First-principles data

1. amorphous Al2O3 capped with amorphous ZrO2, O atom (bonded to 2 Zr at 1.98 to 2.03 Å with an angle of 139°; 5.3 Å from the defect's centre; 5.2 Å into the amorphous ZrO2 from the other interface) at an O vacancy (charge +1; spin moment 1 μB; 1.8 Å into the amorphous ZrO2 from the interface) in a stack: PBEsol ΔSCF on HSE06 geometries (remark: atoms' shifts narrowly missed their lab check; one small model of the interface; the mean of any spin-split line) O 1s core-level shift with respect to the mean binding energy in the interior of a-ZrO2 without the defect -0.21 eV
2. amorphous Ga-Zn mixed oxide with a molar Ga-to-Zn ratio of 1:1, O atom (neighbours Ga at 1.84 Å (which has 4 O), Ga at 1.85 Å (4 O), Zn at 1.93 Å (4 O); 3.76 Å from the defect) at an O vacancy (charge +2; the missing O was bonded to 2 Ga and 1 Zn; nearest metals Ga at 1.9 Å, Zn at 2.0 Å, Ga at 2.7 Å, Ga at 3.3 Å and Zn at 3.4 Å): HSE06 ΔSCF on r2SCAN geometries (remark: not checked against measurements; a learned potential made the glass; without the cell's charged background, about 0.2 eV higher per unit of positive charge) ΔEB(O 1s) with respect to the pristine-film O average 0.23 eV
3. a-In–Ga–Zn–O with cation ratio In:Ga:Zn = 1:2:1, O atom (neighbours Ga at 1.81 Å (which has 5 O), Zn at 1.93 Å (4 O), In at 2.15 Å (5 O); 2.72 Å from the defect) at an O vacancy holding two H (charge 0; as two H on metals; the missing O was bonded to 2 In, 1 Ga and 1 Zn; nearest metals Zn at 2.1 Å, In at 2.2 Å, Ga at 2.3 Å, In at 2.4 Å and In at 3.3 Å): r2SCAN ΔSCF (remark: not checked against measurements; a learned potential made the glass) ΔEB(O 1s) with respect to the pristine-film O average -0.59 eV
4. (100)-oriented orthorhombic Hf0.5Zr0.5O2 on amorphous SiO2, O atom (bonded to 1 Hf at 1.92 Å and 1 Zr at 1.97 Å with an angle of 118°; 2.6 Å from the defect's centre; 0.4 Å into the orthorhombic Hf0.5Zr0.5O2 from the interface) at an O vacancy (charge -2; 3.0 Å into the orthorhombic Hf0.5Zr0.5O2 from the interface) in a stack: r2SCAN ΔSCF on HSE06 geometries (remark: atoms' shifts narrowly missed their lab check; one small model of the interface; the alloy is an ordered stand-in) O 1s CLS referenced to the mean line inside the orthorhombic Hf0.5Zr0.5O2 without the defect -1.34 eV